We ran r2SCAN with spin–orbit coupling on hole transport in Rb3ZnH5 in I4/mcm and found that its thermoelectric power (TEP) at 300 K with doping of 1e+18 per cubic centimetre is 511 uV/K, its thermoelectric power (TEP) at 300 K with doping of 1e+19 per cubic centimetre is 315 uV/K, its thermoelectric power (TEP) at 300 K with doping of 1e+20 per cubic centimetre is 138 uV/K and its thermoelectric power (TEP) at 300 K with doping of 1e+21 per cubic centimetre is 39 uV/K. We ran r2SCAN+rVV10 on TiO(IO3)2 in Cmc21 and found that its Ti phonon band center is 308 cm^-1, its I phonon band center is 199 cm^-1 and its O phonon band center is 415 cm^-1. When Ba2MgF6 in I4/mmm is calculated with DFT (r2SCAN), the dNN(Mg–F) is 1.92 Å and the dNN(Ba–F) is 2.59 Å. When La2Cu2O2TeSe in P4mm is calculated with DFT (r2SCAN), the dNN(La–O) is 2.38 Å, the dNN(Cu–Se) is 2.51 Å and the dNN(Cu–Te) is 2.65 Å. We ran DFT (r2SCAN) on MgCdGe2P4 in I-4 (at 600 K) and found that its κL,a is 6.2 W/m·K, its κL along b is 6.2 W/m·K and its κL along c is 5.8 W/m·K. We ran DFT (r2SCAN) on B2 PrMg and found that its phonon energy at which the cumulative resistivity at 77 K reaches 50% of its total is 8.1 meV. We ran PBEsol with spin–orbit coupling on A15 Nb3Pt in Pm-3n and found that its unscreened plasma energy ħω_pl is 2.3 eV, its r.m.s. band velocity at the Fermi level is 0.17 ×10⁶ m/s, its electron–phonon coupling-weighted log-average phonon energy ħω_log is 14 meV, its λ-weighted rms phonon frequency √⟨ω²⟩ is 16 meV, its electron-phonon coupling constant λ times mean square phonon energy is 360 meV² and its energy below which phonons contribute 50% of the EPC constant λ is 13 meV. When LiVP2O7 in P21 is calculated with r2SCAN+U, the average volume per atom is 11.8 Å^3/atom. We ran HSE06 with spin–orbit coupling on Ag3BiCd2O6 in C2/m and found that its undoped Seebeck coefficient at 600 K in the density-of-states scattering model is -603 uV/K and its undoped Seebeck coefficient at 900 K in the density-of-states scattering model is -398 uV/K. When MgAl2Te2Se2 in C2 is calculated with r2SCAN+rVV10 and r2SCAN (remark: signs depend on the cell's orientation), the piezoelectric stress constant (e14) is 0.00 C/m2, the piezoelectric stress constant (e16) is 0.13 C/m2, the piezoelectric stress constant (e21) is 0.21 C/m2, the piezoelectric stress constant (e22) is -0.04 C/m2, the piezoelectric stress constant (e23) is -0.14 C/m2 and the piezoelectric stress constant (e25) is 0.03 C/m2. We ran r2SCAN+U on NaFe(SO4)2 in C2/m and found that its ΔHf is -1.75 eV per atom. When Al2Te2Se in Imm2 (at 300 K) is calculated with r2SCAN+rVV10, the phonon frequency at which cumulative κ_lat reaches 50% of the total is 43 cm^-1 and the phonon frequency at which cumulative κ_lat reaches 90% of the total is 93 cm^-1. When Bi8Se9 in R-3m is calculated with r2SCAN+rVV10, the pressure coefficient dω/dp of the highest optical phonon is 2.5 cm-1/GPa, the Grüneisen parameter of the highest-frequency mode is 0.45, the lowest Grüneisen parameter among modes from 50 cm-1 upward is 0.0 and the bulk modulus B is 32 GPa. When holes in Ba4O3F2 in C2/m is calculated with HSE06 with spin–orbit coupling (remark: The holes are so heavy that they may hop rather than move in bands, which the calculation assumes), the thermoelectric power (TEP) at 900 K with doping of 1e+18 per cubic centimetre is 789 uV/K, the thermoelectric power (TEP) at 900 K with doping of 1e+19 per cubic centimetre is 591 uV/K, the thermoelectric power (TEP) at 900 K with doping of 1e+20 per cubic centimetre is 392 uV/K and the thermoelectric power (TEP) at 900 K with doping of 1e+21 per cubic centimetre is 192 uV/K. We ran r2SCAN+U and HSE06 on Mg2MnF6 in P-31m and found that its strongest IR peak position is 426 cm^-1, its highest infrared intensity among the vibrational modes is 1189 km/mol, its total intensity of the IR-active modes is 2366 km/mol and its highest polar LO phonon frequency is 594 cm^-1. We ran DFT (r2SCAN) on Sc5SeS4 in R-3m and found that its ΔHf is -2.05 eV per atom.